At the ωB97X-D3(BJ) level, gaseous WOBr3 (name: tribromooxotungsten) shows a largest Br-W-O angle of 117 degrees.